DFT results

We ran r2SCAN on vacancy-mediated Si diffusion on the Hf sublattice in ferroelectric orthorhombic HfO2 (path: the lowest for long-range travel along one line, charge -4) (remark: not checked against measurements) and found that its migration barrier is 3.53 eV. We ran PBEsol on Ru migration by the vacancy mechanism in fluorite-type CoSi2 in Fm-3m (path: the lowest for long-range travel, on Co's site, paired with a vacancy of Co) (remark: not checked against measurements) and found that its migration barrier is 2.30 eV. When the Ti adatom on Al/Ti-terminated D022 Al3Ti(112) (unreconstructed surface) is calculated with PBEsol (remark: the same calculation in r2SCAN missed its lab check on pure metals' adatoms; its lowest form is Ti on Al's site plus Al adatom; a lower path may exist; uses lower magnetic states in which it wasn't relaxed; this ideal face wouldn't be stable in equilibrium), the migration barrier (along [11-1]) is 1.13 eV, the activation energy of diffusion, formation plus migration (along [11-1], stoichiometric crystal at 300 °C) is 3.21 eV and the migration barrier counted from the lowest metastable state on its path (along [11-1]) is 0.69 eV. We ran PBEsol on the Ti adatom on Si-terminated C49 TiSi2(021) (ideal cut) (remark: the same calculation in r2SCAN missed its lab check on pure metals' adatoms; uses lower magnetic states in which it wasn't relaxed; another, rearranged cut of this plane is lower; this ideal face wouldn't be stable in equilibrium) and found that its migration barrier (along [100]) is 1.49 eV and its activation energy of diffusion, formation plus migration (along [100], stoichiometric crystal at 300 °C) is 2.82 eV. When Al self-interstitial diffusion along the Σ3 (112)[1-10] symmetric tilt GB in CsCl-type NiAl is calculated with RPBE (remark: not checked against measurements; a path might leave an antisite behind), the migration barrier (along [11-1]) is 0.96 eV. We ran PBEsol on Hf_i diffusion in 4H-SiC in P6_3mc (path: the lowest for long-range travel within one plane, charge +4) (remark: not checked against measurements) and found that its migration barrier is 2.14 eV. When Al migration by the vacancy mechanism in CuAl2 in I4/mcm (self-diffusion) is calculated with PBEsol on r²SCAN geometries (remark: not checked against measurements; activation energies built on it missed their lab check), the migration barrier (within the (110) plane) is 0.54 eV and the upper bound on the migration barrier (in all three dimensions) is 1.05 eV. We ran r2SCAN on the Ni vacancy on Ni-terminated δ-Ni2Si(100) (unreconstructed, termination with the lowest surface energy) (remark: this method missed its lab check on pure metals' adatoms) and found that its migration barrier (along [010]) is 1.08 eV and its activation energy of diffusion, formation plus migration (along [010], stoichiometric crystal at 300 °C) is 1.23 eV.